Simulation summary

Calculations on a Cl atom (bonded to Sn, and to Hf of the surface; Cl-Sn 2.37 Å, Cl-surface Hf 2.92 Å) of intact adsorbed SnCl4 on surface-hydroxylated m-HfO₂(1̄11) (2.3 OH_t and 2.3 OH_br per nm²) (coverage 0.76 per nm²) with r2SCAN ΔSCF on r2SCAN+rVV10 geometries (remark: not checked against measurements; a bond of the surface opens) yield a core-level Cl 2p3/2 binding-energy shift (relative to Cl bonded to Sn in gaseous SnCl4) of -1.59 eV, an initial-state part of the Cl 2p3/2 shift (relative to Cl bonded to Sn in gaseous SnCl4) of -0.23 eV and a final-state (screening) part of the Cl 2p3/2 shift (relative to Cl bonded to Sn in gaseous SnCl4) of -1.36 eV.